Computed values

CoAgSn6 (R-3) by DFT (PBEsol) → heat of formation 0.02 eV/atom
Hf2TiTe6 (hafnium titanium telluride) (C2/m) by vdW-DF2 (remark: doubtful: it includes the strain energy of another functional's geometry) → heat of formation -0.64 eV/atom
Ba1 La1 P1 Se1 (R3m) by r2SCAN meta-GGA → heat of formation -2.02 eV/atom
ThSnSe3 (thorium tin selenide) (P21/m) by MS1 → heat of formation -1.17 eV/atom
Au2NiSn (P4/mmm) by r2SCAN meta-GGA → heat of formation 0.06 eV/atom
intermetallic Pd4AgCuAl2 (R-3m) by PET-OMat-S (machine-learned potential) → heat of formation -0.57 eV/atom
Gd2Cr15Fe2 (R-3m) by PBE+U → heat of formation 0.28 eV/atom
intermetallic Fe4Ni (I4/m) by SevenNet-l3i5 (machine-learned potential) → heat of formation -0.03 eV/atom
intermetallic SrMg2Pd (Cmcm) by DFT (PBEsol) → heat of formation -0.43 eV/atom
K3SF (Pm-3m) by RPA@r²SCAN → heat of formation -1.91 eV/atom
As1 In4 N2 P1 (Aem2) by DFT (PBEsol) → heat of formation -0.02 eV/atom
In4Ta2O11 (P-1) by DFT (PBEsol) → heat of formation -2.09 eV/atom